Simulation summary

[Boltzmann equation in r2SCAN, with Al's mass set to 10.8] MnAlSi (space group I4mm), temperature: 300, grain: 20, mass of: Al, mass: 10.8: coherence fraction κC/(κP + κC) at 300 K from r2SCAN BTE calculations with one element's mass modified = 0.00 %, four-phonon scattering fraction for heat-carrying modes at 300 K from the Boltzmann transport equation with r2SCAN and an altered atomic mass for one element = 4.0 %, mean free path above which phonons carry half of the heat at 300 K (Boltzmann transport equation, r²SCAN, altered mass for one element) = 49.2 nm, BTE-calculated LTC along the a axis at 300 K using r2SCAN with one element assigned a different mass = 43.22 W/(m K), r2SCAN lattice thermal conductivity κ_lat in the b direction at 300 K from the Boltzmann transport equation with one element's mass altered = 43.22 W/(m K), κL along c at 300 K (r2SCAN BTE, mass of one atomic species changed) = 34.79 W/(m K)
[Boltzmann equation in r2SCAN, with Mg's mass set to 65.4] MgSc2O4 (space group Fd-3m), temperature: 300, mass of: Mg, mass: 65.4: coherence fraction κC/(κP + κC) at 300 K from r2SCAN BTE calculations with one element's mass modified = 2.88 %, four-phonon scattering fraction for heat-carrying modes at 300 K from the Boltzmann transport equation with r2SCAN and an altered atomic mass for one element = 3.4 %, mean free path above which phonons carry half of the heat at 300 K (Boltzmann transport equation, r²SCAN, altered mass for one element) = 120.3 nm, BTE-calculated LTC along the a axis at 300 K using r2SCAN with one element assigned a different mass = 22.00 W/(m K), r2SCAN lattice thermal conductivity κ_lat in the b direction at 300 K from the Boltzmann transport equation with one element's mass altered = 22.00 W/(m K), κL along c at 300 K (r2SCAN BTE, mass of one atomic species changed) = 22.00 W/(m K)
[Boltzmann equation in r2SCAN, with Bi's mass set to 27] mullite-type Bi2Al4O9, temperature: 300, mass of: Bi, mass: 27.0: coherence fraction κC/(κP + κC) at 300 K from r2SCAN BTE calculations with one element's mass modified = 5.89 %, four-phonon scattering fraction for heat-carrying modes at 300 K from the Boltzmann transport equation with r2SCAN and an altered atomic mass for one element = 6.4 %, mean free path above which phonons carry half of the heat at 300 K (Boltzmann transport equation, r²SCAN, altered mass for one element) = 64.8 nm, BTE-calculated LTC along the a axis at 300 K using r2SCAN with one element assigned a different mass = 9.67 W/(m K), r2SCAN lattice thermal conductivity κ_lat in the b direction at 300 K from the Boltzmann transport equation with one element's mass altered = 11.04 W/(m K), κL along c at 300 K (r2SCAN BTE, mass of one atomic species changed) = 13.98 W/(m K)
[Boltzmann equation in r2SCAN, with Al's mass set to 69.7] MgGaAlO4 (space group P4122), temperature: 300, mass of: Al, mass: 69.7: coherence fraction κC/(κP + κC) at 300 K from r2SCAN BTE calculations with one element's mass modified = 1.60 %, four-phonon scattering fraction for heat-carrying modes at 300 K from the Boltzmann transport equation with r2SCAN and an altered atomic mass for one element = 1.7 %, mean free path above which phonons carry half of the heat at 300 K (Boltzmann transport equation, r²SCAN, altered mass for one element) = 210.6 nm, BTE-calculated LTC along the a axis at 300 K using r2SCAN with one element assigned a different mass = 31.82 W/(m K), r2SCAN lattice thermal conductivity κ_lat in the b direction at 300 K from the Boltzmann transport equation with one element's mass altered = 31.82 W/(m K), κL along c at 300 K (r2SCAN BTE, mass of one atomic species changed) = 33.65 W/(m K)
[Boltzmann equation in r2SCAN+rVV10, with Lu's mass set to 45] Lu2O2Se (space group P-3m1), temperature: 300, mass of: Lu, mass: 45.0: coherence fraction κC/(κP + κC) at 300 K from r2SCAN BTE calculations with one element's mass modified = 0.59 %, four-phonon scattering fraction for heat-carrying modes at 300 K from the Boltzmann transport equation with r2SCAN and an altered atomic mass for one element = 3.8 %, mean free path above which phonons carry half of the heat at 300 K (Boltzmann transport equation, r²SCAN, altered mass for one element) = 37.1 nm, BTE-calculated LTC along the a axis at 300 K using r2SCAN with one element assigned a different mass = 18.43 W/(m K), r2SCAN lattice thermal conductivity κ_lat in the b direction at 300 K from the Boltzmann transport equation with one element's mass altered = 18.43 W/(m K), κL along c at 300 K (r2SCAN BTE, mass of one atomic species changed) = 14.31 W/(m K)
[Boltzmann equation in r2SCAN+rVV10, with Be's mass set to 14] Be2Si2C3 (space group I-4m2), temperature: 300, grain: 20, mass of: Be, mass: 14.0: coherence fraction κC/(κP + κC) at 300 K from r2SCAN BTE calculations with one element's mass modified = 0.45 %, four-phonon scattering fraction for heat-carrying modes at 300 K from the Boltzmann transport equation with r2SCAN and an altered atomic mass for one element = 2.0 %, mean free path above which phonons carry half of the heat at 300 K (Boltzmann transport equation, r²SCAN, altered mass for one element) = 114.6 nm, BTE-calculated LTC along the a axis at 300 K using r2SCAN with one element assigned a different mass = 70.99 W/(m K), r2SCAN lattice thermal conductivity κ_lat in the b direction at 300 K from the Boltzmann transport equation with one element's mass altered = 70.99 W/(m K), κL along c at 300 K (r2SCAN BTE, mass of one atomic species changed) = 50.41 W/(m K)